DFT results

Compound & Space group & Case & Functional & Remark & Ionization energy [eV] \\
\hline
(001)-oriented triclinic CsHS2O7 surface & P-1 & 8.6 Å film & HSE06 & - & 8.17 \\
(100)-oriented tetragonal Na2CdTiO4 surface & I-4 & 7.6 Å film & r2SCAN & - & 5.87 \\
(110)-oriented orthorhombic InGeI3 surface & Cmcm & 12.4 Å film & HSE06 & - & 6.02 \\
HgZnS2 & - & (11-20) film, about 8 Å thick (on the ordered crystal's own axes), with Se for the outermost S & HSEsol & - & 6.36 \\
monoclinic WMo3Se4Te4 & Cm & 2D sheet, 2 layers & HSE06+D3 & doubtful & 5.86 \\
trigonal Sn2PtSe6 & P-31m & 2D sheet, 1 layer & optB88-vdW & - & 6.20 \\
orthorhombic AgC4N3 & Ima2 & 2D sheet, 1 layer & rVV10 & - & 5.90 \\
Sc2In2GaN5 & Immm & (010) surface, 6.8 Å film & BEEF-vdW & - & 4.38 \\
(010)-oriented monoclinic Ag3MnF7 surface & Cm & 3.5 Å film & HSE06 & doubtful: this k-mesh is coarse for a metal & 7.59 \\
monoclinic Ti2Pt3S5Se5 & Cm & 2D sheet, 1 layer & r2SCAN & doubtful & 6.01 \\
(11-20)-oriented rhombohedral CsSrBr3 surface & R3c & 16.7 Å film & PBEsol & - & 6.58 \\
(11-20)-oriented rhombohedral SrTiF6 surface & R-3m & 14.3 Å film & SOGGA & - & 9.16 \\